[r2SCAN+rVV10] TaSiTe (P4/nmm): density = 8.88 g/cm³, energy above competing phases = 57 meV/atom, cohesive energy = 5.65 eV/atom, states at Fermi level = 0.39 per eV per atom
[DFT (r2SCAN)] Ni27Bi15S16 (Pm): density = 8.42 g/cm³, energy above competing phases = 39 meV/atom, cohesive energy = 3.84 eV/atom, states at Fermi level = 0.33 per eV per atom
[r2SCAN+rVV10] NaPtAsS2 (P21): density = 5.52 g/cm³, energy above competing phases = 6 meV/atom, cohesive energy = 4.03 eV/atom
[DFT (r2SCAN)] Ti2IrAg2 (#139): density = 10.25 g/cm³, energy above competing phases = 101 meV/atom, cohesive energy = 4.81 eV/atom, states at Fermi level = 0.69 per eV per atom
[DFT (r2SCAN)] LaWSbO6 (Pna21): density = 6.46 g/cm³, energy above competing phases = 86 meV/atom, cohesive energy = 6.00 eV/atom
[r2SCAN+rVV10] CdI2-type MgBr2: density = 3.85 g/cm³, cohesive energy = 3.29 eV/atom; vs experiment: density 3720 kg/m³, or 3.72 g/cm³ (298 K), cohesive energy 3.12 eV per atom (heats of formation)
[r2SCAN+rVV10] CdSb2 (#98): density = 6.26 g/cm³, energy above competing phases = 20 meV/atom, cohesive energy = 2.32 eV/atom
[DFT (r2SCAN)] TaNb2AuC2S (#160): density = 10.30 g/cm³, cohesive energy = 6.71 eV/atom, states at Fermi level = 0.498 per eV per atom
[r2SCAN+U] SrV4O9 (#85): density = 3.89 g/cm³, energy above competing phases = 17 meV/atom
[DFT (r2SCAN)] Mg3Zn3PdO8 (#166): density = 5.48 g/cm³, energy above competing phases = 47 meV/atom, cohesive energy = 4.34 eV/atom
[r2SCAN+D4] LiZn2O2(OH) (Cmc21): density = 4.41 g/cm³, energy above competing phases = 70 meV/atom
[r2SCAN+U] CuNiP2O7 (#5): density = 4.21 g/cm³, energy above competing phases = 18 meV/atom
[DFT (r2SCAN)] ScPd4In3 (Im-3m): density = 9.66 g/cm³, energy above competing phases = 46 meV/atom, cohesive energy = 4.13 eV/atom, states at Fermi level = 0.45 per eV per atom
[HSE06+D3] Cs8PbSn3Te12 (#1): density = 5.02 g/cm³, energy above competing phases = 65 meV/atom
[DFT (r2SCAN)] La2ThO3Te2 (#129): density = 7.53 g/cm³, energy above competing phases = 46 meV/atom, cohesive energy = 6.51 eV/atom
[DFT (r2SCAN)] Mg6SiO8 (#225): density = 3.50 g/cm³, energy above competing phases = 45 meV/atom, cohesive energy = 5.49 eV/atom
[DFT (r2SCAN)] Li3GeBO5 (#33): density = 3.42 g/cm³, energy above competing phases = 47 meV/atom, cohesive energy = 5.16 eV/atom
[DFT (r2SCAN)] ScW2N4 (P-3m1): density = 9.82 g/cm³, cohesive energy = 6.34 eV/atom, states at Fermi level = 0.212 per eV per atom
[DFT (r2SCAN)] K2Au3Si4O8 (Pmmm): density = 4.60 g/cm³, energy above competing phases = 146 meV/atom, cohesive energy = 5.27 eV/atom, states at Fermi level = 0.15 per eV per atom
[DFT-PBEsol] LaIr3B (#187): density = 15.83 g/cm³, energy above competing phases = 148 meV/atom, states at Fermi level = 0.70 per eV per atom
[rev-vdW-DF2] Rb2Li2Cu2SeS2 (#119): density = 4.13 g/cm³, energy above competing phases = 104 meV/atom
[DFT (r2SCAN)] SrCaBN2Cl (#62): density = 3.28 g/cm³, energy above competing phases = 107 meV/atom, cohesive energy = 5.12 eV/atom
[DFT (r2SCAN)] Zr15Co13Bi15 (#160): density = 9.95 g/cm³, energy above competing phases = 11 meV/atom, cohesive energy = 4.62 eV/atom, states at Fermi level = 0.04 per eV per atom
[DFT (r2SCAN)] Ni3RhSe8 (R-3): density = 6.94 g/cm³, energy above competing phases = 20 meV/atom, cohesive energy = 3.66 eV/atom, states at Fermi level = 0.40 per eV per atom
[r2SCAN+rVV10] LiAuIn2 (#225): density = 9.42 g/cm³, energy above competing phases = 76 meV/atom, cohesive energy = 2.99 eV/atom, states at Fermi level = 0.25 per eV per atom
[DFT-PBEsol] Ti2IrIn (#129): density = 9.91 g/cm³, energy above competing phases = 82 meV/atom, states at Fermi level = 0.72 per eV per atom
[r2SCAN+U] GeW19O60 (#1): density = 7.06 g/cm³, energy above competing phases = 38 meV/atom
[DFT (r2SCAN)] LiScSiO4 (#62): density = 3.20 g/cm³, energy above competing phases = -14 meV/atom, cohesive energy = 6.32 eV/atom
[r2SCAN+U] LaBi7Fe6(BO3)14 (#148): density = 5.88 g/cm³
[DFT (r2SCAN)] AlTi3SiN6 (#11): density = 4.21 g/cm³, energy above competing phases = 97 meV/atom, cohesive energy = 6.20 eV/atom, states at Fermi level = 0.17 per eV per atom
[DFT (r2SCAN)] Mn9Fe11Ge12 (#189): density = 7.63 g/cm³, energy above competing phases = 48 meV/atom, cohesive energy = 4.06 eV/atom, states at Fermi level = 0.48 per eV per atom
[DFT (r2SCAN)] Ti12In5C8 (P-6m2): density = 5.97 g/cm³, energy above competing phases = 7 meV/atom, cohesive energy = 6.01 eV/atom, states at Fermi level = 0.31 per eV per atom